Calculated properties

With HSE06+D3, we obtain for InRe7Te8Se8Cl32 (space group P1) a calculated direct band gap of 1.65 eV and a ρ of 4.56 g/cm3.
Calculations on KSr2ZrCu3Zn (space group P3m1) with r2SCAN+rVV10 yield a ρ of 3.90 g/cm3, a formation energy with respect to competing phases of 47 meV per atom, a cohesive energy E_c of 3.20 eV per atom and a total density of states (TDOS) at E_F of 0.66 per eV per atom.
With DFT (r2SCAN), we obtain for Co3FeC2 (space group Pm) a net spin moment of 0.00 μB/atom.
With DFT (r2SCAN), we obtain for half-Heusler IrZrAs (space group F-43m) a volume per atom of 19.1 A^3/atom.